DFT results

- ZnIn₂Te₂Se₂ in C2, #5: r2SCAN+rVV10 average on-site IFC (Zn) 84 N/m, average on-site IFC (In) 128 N/m, average on-site IFC (Te) 111 N/m, average on-site IFC (Se) 108 N/m
- modified spinel zinc silicate, T/K = 300: r2SCAN frequency at which the normalised accumulated lattice thermal conductivity for 100 nm crystallites reaches 50% 81 cm-1, frequency at which the normalised accumulated lattice thermal conductivity for 100 nm crystallites reaches 90% 290 cm-1